| formula | symmetry | theory | result |
|---|---|---|---|
| AgGe2Sr | Pnma | r2SCAN | calculated band gap 0.00 eV |
| Ag2PdZn6 | P-62m | r2SCAN | elastic constant (C11) 156 GPa; elastic constant (C12) 107 GPa; elastic constant (C13) 77.5 GPa; elastic constant (C33) 130 GPa; elastic constant (C44) 5.1 GPa |
| LaSi2Zn3 | C2/m | r2SCAN | shear modulus 26.9 GPa; Young's modulus 72.5 GPa; Poisson ratio 0.35; density 5.87 g/cm³; hydrostatic bulk modulus 77.2 GPa; universal anisotropy index 0.96 |
| Hf4ZrMo | C2/m | r2SCAN | volume 21.3 Å³ per atom |
| SbP | C2/m | r2SCAN+rVV10 | volume 26.9 Å³ per atom |
| CoRhTi4 | P4/mmm | r2SCAN | shear modulus 83.4 GPa; Young's modulus 212 GPa; Poisson ratio 0.27; density 6.60 g/cm³; hydrostatic bulk modulus 155 GPa; universal anisotropy index 0.10 |
| AgCa2F8Zn | P-1 | r2SCAN shifted to the HSE06 gap | onset of direct absorption at 1 per μm 3.46 eV; calculated onset above band gap 0.41 eV; onset of direct absorption at 10 per μm 4.82 eV; direct absorption at 589 nm 0.00 per μm; efficiency of an ideal solar cell 0.5 μm thick by direct absorption 1.1 % |
| MnZn15 | P-6m2 | r2SCAN | states at the Fermi level 0.21 per eV per atom |
| Ce4NpS10 | I4/m | r2SCAN | mean Bader basin volume (Ce) 18.2 Å³; mean Bader basin volume (Np) 18.6 Å³; mean Bader basin volume (S) 25.9 Å³ |
| Heusler AlMnRh2 | - | r2SCAN | magnetic moment 0.00 μB per atom |
| Fe2HfO6Sn | P1 | r2SCAN+U | elastic constant (C24) 11.7 GPa; elastic constant (C25) -3.5 GPa; elastic constant (C26) -3.2 GPa; elastic constant (C34) -4.5 GPa; elastic constant (C35) -0.3 GPa; elastic constant (C36) 0.0 GPa |
| F7HIRb | P-1 | r2SCAN | nearest neighbours (H–F) 1.00 Å; nearest neighbours (I–F) 1.87 Å; nearest neighbours (Rb–F) 2.80 Å |
| Na3PaPu3Te8 | R-3m | r2SCAN+rVV10 shifted to the HSE06 gap | refractive index at 589 nm (across c) 2.99; refractive index at 589 nm (along c) 2.42 |
| TmNiIn | P-62m | r2SCAN | nearest neighbours (Ni–In) 2.64 Å; nearest neighbours (Tm–Ni) 2.89 Å |
| GaNi2Ti | P6_3/mmc | r2SCAN | states at the Fermi level 0.28 per eV per atom |
| Co7Na4O14 | P-6 | r2SCAN+U | volume 10.5 Å³ per atom |
| Cl4Cs2I2Pt | I4/mmm | r2SCAN+rVV10 | energy above hull 30 meV/atom; cohesive energy 3.11 eV/atom; density 4.95 g/cm³; formation energy with spin-orbit coupling -1.352 eV/atom |
| YSc2In3 | P4/mmm | r2SCAN | shear modulus 21.9 GPa; Young's modulus 59.3 GPa; Poisson ratio 0.35; density 6.12 g/cm³; hydrostatic bulk modulus 67.8 GPa; universal anisotropy index 19 |
| O5PRe | C2/c | r2SCAN | gap slope with pressure 17.8 meV/GPa; calculated gap slope with log volume -1.17 eV; log moment slope with log volume -1.78; hydrostatic bulk modulus 65.5 GPa |
| Cl8Li2NpSn | P-1 | r2SCAN+rVV10 | site moments (Np) 2.86 μB |
| Rb2KFeOF5 | I4mm | r2SCAN+U | magnetic moment 0.40 μB per atom |
| AgBa4Zn | P4/mmm | r2SCAN+rVV10 | magnetisation 0.031 T; spin polarisation at Fermi level -1 % |
| In2LaPt2 | P2_1/m | r2SCAN | calculated band gap 0.00 eV |
| Sc2RuZn | P4/mmm | r2SCAN | states at the Fermi level 0.57 per eV per atom |